| Formula | Symmetry | System | Functional | Result | expt. |
|---|---|---|---|---|---|
| ordered Cd0.5Hg0.5S | R3m | neutral missing Cd atom, 28-atom cell | DFT-HSE06 | calculated widest gap near the Fermi level 0.965 eV; largest spin moment on one atom 0.119 μB | - |
| B-Ta2O5 | - | O-site N (site 2 of 3), 5% N | DFT-PBE | calculated widest gap near the Fermi level 2.118 eV; calculated gap between filled and empty levels 0.227 eV | undoped Ta2O5 (phase not stated): band gap = 4.0 eV (approximate) |